| Compound | Space group | Method | Result |
|---|---|---|---|
| Ba3Cu4Ga2 | C2/m | r2SCAN | reflectivity at 450 nm 50 %; reflectivity at 550 nm 57 %; reflectivity at 633 nm 57 %; reflectivity at 650 nm 58 % |
| ScHfInGa | P4mm | r2SCAN | Sc magnetic moment 0.36 μB; Hf magnetic moment 0.04 μB |